Simulation summary

Crystal	Symmetry	Case	Theory	Remark	Result	experiment
HgTe	P42/mnm, #136	(001) plane strained biaxially by +1.5%	optPBE-vdW	-	lowest Γ-point phonon frequency excluding acoustic modes (imaginary reported as negative) -26.59 1/cm	-
VOsPt2	P4/mmm, #123	-	PET-OMat-S (machine-learned potential)	-	Hill shear modulus 149.7 GPa; Young's modulus E in the Hill approximation 379.2 GPa; C11 414.3 GPa; C12 214.3 GPa; C13 187.7 GPa; C33 433.5 GPa	-
MgSbSe2Br	C2/m, #12	-	PBEsol	-	lowest Γ-point phonon frequency excluding acoustic modes (imaginary reported as negative) 44.86 1/cm; direction-averaged optical dielectric constant 8.573; static refractive index n(0) averaged over directions 2.928	-
TaAl3	P63/mmc	-	r²SCAN	-	mass density 6.890 g/cm³; average nearest-neighbor distance 2.775 Å; cell length a 5.579 Å; cell length c 4.683 Å; mean distance between the tantalum site and the 12 closest atoms 2.819 Å	TaAl3 (I4/mmm): density 6.9 g/cm³
SrCaCdAsSb	Cmc21, #36	-	PBEsol	-	direction-averaged hole mass m_h (harmonic mean) 0.252 m_0; Hill shear modulus 24.31 GPa; Young's modulus E in the Hill approximation 60.95 GPa; highest phonon frequency at q = 0 for the cell used in the calculation 217.8 1/cm; ν_H 0.254; polycrystalline P-wave velocity 3.798 km/s	-
Ge2NiF6	P-3, #147	-	r²SCAN+rVV10	-	calculated E_g 2.8 eV	-
Li2BaGeO4	I-42m, #121	-	r²SCAN	-	calculated smallest direct gap 4.641 eV	-
NbWS4	P2/m	-	r²SCAN+rVV10	-	lowest Γ-point phonon frequency excluding acoustic modes (imaginary reported as negative) 74.42 1/cm	-
Sc2InGa3N6	Pm, #6	-	r²SCAN+D3(BJ)-ATM	-	calculated E_g 1.0 eV	-
Ca3S2Se	P-3m1, #164	(10-10) plane strained biaxially by -2.4%	r²SCANh	-	calculated smallest direct gap 3.807 eV	-
Ca2FeO3	Immm	-	HSE06	not the ground state	formation enthalpy -2.5 eV per atom	-
Zn4Cu4As3P	I4mm, #107	-	LDA	doubtful: it includes the strain energy of another functional's geometry	formation enthalpy 0.0 eV per atom	-
Sb4Se3	R-3m, #166	ε = +2% along [1-100], all other strain components zero	optPBE-vdW	without LO-TO splitting	maximum zone-center phonon frequency (no LO-TO splitting) 183 1/cm	-
EuAgSn3	I4mm, #107	-	WC	-	DOS within ~0.2 eV of E_F 0.422 states/eV per atom; spin polarization P close to the Fermi level 33.77 %; maximum site-projected spin moment 6.819 Bohr magnetons	-
In2Al3As5	I-4m2, #119	-	r²SCANh	-	V/N 25 Å3/atom	-
Mn4Al3Si	P4/mmm, #123	-	PBEsol	-	cell length a 2.838 Å; cell length c 11.88 Å; mass density 5.706 g/cm³; average nearest-neighbor distance 2.477 Å; shortest Si–X distance (X in the first shell) 2.383 Å; first-shell Si bond distance (max.) 2.383 Å	-